Calculated properties

r2SCAN + Boltzmann transport with a constant mean free path gives Y2Al (space group Pnma) (r2SCAN structure, axes b < a < c) (remark: this method missed its lab check; the bands' parts of the mean Hall coefficient nearly cancel, so unequal scattering could change even its sign) an effective carrier density derived from the magnitude of the averaged Hall coefficient at 295 K of 3.22 ×10²² cm⁻³ and a Hall mobility at 295 K divided by the mean free path in nm of 0.775 cm² V⁻¹ s⁻¹.
r2SCAN + Boltzmann transport with a constant mean free path predicts that Zr3Hg (space group Pm-3n) (r2SCAN structure) (remark: this method missed its lab check) has an effective carrier density derived from the magnitude of the averaged Hall coefficient at 295 K of 1.90 ×10²² cm⁻³ and a Hall mobility at 295 K divided by the mean free path in nm of 2.01 cm² V⁻¹ s⁻¹.
r2SCAN + Boltzmann transport with a constant mean free path predicts that InTaS2 (space group P6_3/mmc) (r2SCAN structure) (remark: this method missed its lab check; without dispersion, so weakly bound layers or chains may lie too far apart; the bands' parts of the mean Hall coefficient nearly cancel, so unequal scattering could change even its sign; so anisotropic that a polycrystal's value can lie far from the mean) has an effective carrier density derived from the magnitude of the averaged Hall coefficient at 295 K of 2.86 ×10²² cm⁻³ and a Hall mobility at 295 K divided by the mean free path in nm of 1.00 cm² V⁻¹ s⁻¹.
LAK + Boltzmann transport with a constant mean free path predicts that SrAg (space group Pnma) (r2SCAN structure, axes b < c < a) (remark: the same calculation in r2SCAN missed its lab check) has an effective carrier density derived from the magnitude of the averaged Hall coefficient at 295 K of 10.2 ×10²² cm⁻³ and a Hall mobility at 295 K divided by the mean free path in nm of 0.282 cm² V⁻¹ s⁻¹.
r2SCAN + Boltzmann transport with a constant mean free path gives Na3AgIn2 (space group Fd-3m) (r2SCAN structure) (remark: this method missed its lab check; may not be converged) an effective carrier density derived from the magnitude of the averaged Hall coefficient at 295 K of 1.07 ×10²² cm⁻³ and a Hall mobility at 295 K divided by the mean free path in nm of 1.75 cm² V⁻¹ s⁻¹.
PBEsol + Boltzmann transport with a constant mean free path gives SrBi3 (space group Pm-3m) (r2SCAN structure) (remark: the same calculation in r2SCAN missed its lab check; without dispersion, so weakly bound layers or chains may lie too far apart) an effective carrier density derived from the magnitude of the averaged Hall coefficient at 295 K of 4.28 ×10²² cm⁻³ and a Hall mobility at 295 K divided by the mean free path in nm of 1.11 cm² V⁻¹ s⁻¹.
LAK + Boltzmann transport with a constant mean free path predicts that Y3Tl5 (space group Cmcm) (r2SCAN structure, axes b < a < c) (remark: the same calculation in r2SCAN missed its lab check) has an effective carrier density derived from the magnitude of the averaged Hall coefficient at 295 K of 2.05 ×10²² cm⁻³ and a Hall mobility at 295 K divided by the mean free path in nm of 1.29 cm² V⁻¹ s⁻¹.
HSE06 + Boltzmann transport with a constant mean free path gives LuAuIn (space group P-62m) (r2SCAN structure) (remark: the same calculation in r2SCAN missed its lab check; so anisotropic that a polycrystal's value can lie far from the mean) an effective carrier density derived from the magnitude of the averaged Hall coefficient at 295 K of 0.304 ×10²² cm⁻³ and a Hall mobility at 295 K divided by the mean free path in nm of 8.41 cm² V⁻¹ s⁻¹.
HSE06 + Boltzmann transport with a constant mean free path gives A15 Nb3Te (r2SCAN structure) (remark: the same calculation in r2SCAN missed its lab check) an effective carrier density derived from the magnitude of the averaged Hall coefficient at 295 K of 1.97 ×10²² cm⁻³ and a Hall mobility at 295 K divided by the mean free path in nm of 2.39 cm² V⁻¹ s⁻¹.
HSE06 + Boltzmann transport with a constant mean free path gives MgAl2 (space group I4_1/amd) (r2SCAN structure) (remark: the same calculation in r2SCAN missed its lab check) an effective carrier density derived from the magnitude of the averaged Hall coefficient at 295 K of 37.3 ×10²² cm⁻³ and a Hall mobility at 295 K divided by the mean free path in nm of 0.221 cm² V⁻¹ s⁻¹.
PBEsol + Boltzmann transport with a constant mean free path predicts that ZrBe2 (space group P6/mmm) (r2SCAN structure) (remark: the same calculation in r2SCAN missed its lab check; the lattice has imaginary phonons at 295 K in one or more functionals) has an effective carrier density derived from the magnitude of the averaged Hall coefficient at 295 K of 4.37 ×10²² cm⁻³ and a Hall mobility at 295 K divided by the mean free path in nm of 1.45 cm² V⁻¹ s⁻¹.
PBEsol + Boltzmann transport with a constant mean free path gives Ca2Au2Pb (space group P4/mbm) (r2SCAN structure) (remark: the same calculation in r2SCAN missed its lab check; the mean Hall coefficient's sign depends on the scattering that is assumed) an effective carrier density derived from the magnitude of the averaged Hall coefficient at 295 K of 24.0 ×10²² cm⁻³ and a Hall mobility at 295 K divided by the mean free path in nm of 0.162 cm² V⁻¹ s⁻¹.
r2SCAN + SOC + Boltzmann transport with a constant mean free path predicts that Ca5Ir (space group Pnma) (r2SCAN structure, axes c < a < b) (remark: the same calculation in r2SCAN missed its lab check) has an effective carrier density derived from the magnitude of the averaged Hall coefficient at 295 K of 1.14 ×10²² cm⁻³ and a Hall mobility at 295 K divided by the mean free path in nm of 1.71 cm² V⁻¹ s⁻¹.
PBEsol + Boltzmann transport with a constant mean free path predicts that OsO2 (space group P42/mnm) (r2SCAN structure) (remark: the same calculation in r2SCAN missed its lab check) has an effective carrier density derived from the magnitude of the averaged Hall coefficient at 295 K of 2.22 ×10²² cm⁻³ and a Hall mobility at 295 K divided by the mean free path in nm of 1.85 cm² V⁻¹ s⁻¹.
r2SCAN + SOC + Boltzmann transport with a constant mean free path gives Ba2Pd5Ge4 (space group Cmce) (r2SCAN structure, axes c < a < b) (remark: the same calculation in r2SCAN missed its lab check; so anisotropic that a polycrystal's value can lie far from the mean) an effective carrier density derived from the magnitude of the averaged Hall coefficient at 295 K of 3.22 ×10²² cm⁻³ and a Hall mobility at 295 K divided by the mean free path in nm of 0.651 cm² V⁻¹ s⁻¹.
r2SCAN + SOC + Boltzmann transport with a constant mean free path predicts that TiPdGe (space group Pnma) (r2SCAN structure, axes b < a < c) (remark: the same calculation in r2SCAN missed its lab check; its Fermi surface is small, so slight doping could change this greatly) has an effective carrier density derived from the magnitude of the averaged Hall coefficient at 295 K of 0.142 ×10²² cm⁻³ and a Hall mobility at 295 K divided by the mean free path in nm of 2.66 cm² V⁻¹ s⁻¹.
PBEsol + Boltzmann transport with a constant mean free path predicts that Zr2NiP2 (space group P63/mmc) (r2SCAN structure) (remark: the same calculation in r2SCAN missed its lab check) has an effective carrier density derived from the magnitude of the averaged Hall coefficient at 295 K of 0.384 ×10²² cm⁻³ and a Hall mobility at 295 K divided by the mean free path in nm of 3.71 cm² V⁻¹ s⁻¹.
r2SCAN + Boltzmann transport with a constant mean free path predicts that Mg2Ru5B4 (space group Pbam) (r2SCAN structure, axes c < a < b) (remark: this method missed its lab check; so anisotropic that a polycrystal's value can lie far from the mean) has an effective carrier density derived from the magnitude of the averaged Hall coefficient at 295 K of 2.61 ×10²² cm⁻³ and a Hall mobility at 295 K divided by the mean free path in nm of 1.38 cm² V⁻¹ s⁻¹.
r2SCAN + SOC + Boltzmann transport with a constant mean free path predicts that HfNi4As2 (space group P4_2/mnm) (r2SCAN structure) (remark: the same calculation in r2SCAN missed its lab check) has an effective carrier density derived from the magnitude of the averaged Hall coefficient at 295 K of 17.9 ×10²² cm⁻³ and a Hall mobility at 295 K divided by the mean free path in nm of 0.278 cm² V⁻¹ s⁻¹.
r2SCAN + Boltzmann transport with a constant mean free path gives iridium ditelluride (space group C2/m) (r2SCAN structure, axes b < c < a) (remark: this method missed its lab check; so anisotropic that a polycrystal's value can lie far from the mean) an effective carrier density derived from the magnitude of the averaged Hall coefficient at 295 K of 1.82 ×10²² cm⁻³ and a Hall mobility at 295 K divided by the mean free path in nm of 0.598 cm² V⁻¹ s⁻¹.
PBEsol + Boltzmann transport with a constant mean free path gives aluminium diboride (space group P6/mmm) (r2SCAN structure) (remark: the same calculation in r2SCAN missed its lab check) an effective carrier density derived from the magnitude of the averaged Hall coefficient at 295 K of 5.01 ×10²² cm⁻³ and a Hall mobility at 295 K divided by the mean free path in nm of 1.39 cm² V⁻¹ s⁻¹.
PBEsol + Boltzmann transport with a constant mean free path predicts that filled skutterudite Co4SnSb12 (r2SCAN structure) (remark: the same calculation in r2SCAN missed its lab check) has an effective carrier density derived from the magnitude of the averaged Hall coefficient at 295 K of 1.31 ×10²² cm⁻³ and a Hall mobility at 295 K divided by the mean free path in nm of 1.75 cm² V⁻¹ s⁻¹.
r2SCAN + Boltzmann transport with a constant mean free path gives CaCu4P2 (space group P4_2/mnm) (r2SCAN structure) (remark: this method missed its lab check; so anisotropic that a polycrystal's value can lie far from the mean) an effective carrier density derived from the magnitude of the averaged Hall coefficient at 295 K of 1.00 ×10²² cm⁻³ and a Hall mobility at 295 K divided by the mean free path in nm of 2.04 cm² V⁻¹ s⁻¹.
LAK + Boltzmann transport with a constant mean free path gives Li4Sr3Sb4 (space group Immm) (r2SCAN structure, axes a < b < c) (remark: the same calculation in r2SCAN missed its lab check; without dispersion, so weakly bound layers or chains may lie too far apart; its Fermi surface is small, so slight doping could change this greatly; so anisotropic that a polycrystal's value can lie far from the mean) an effective carrier density derived from the magnitude of the averaged Hall coefficient at 295 K of 0.0600 ×10²² cm⁻³ and a Hall mobility at 295 K divided by the mean free path in nm of 4.31 cm² V⁻¹ s⁻¹.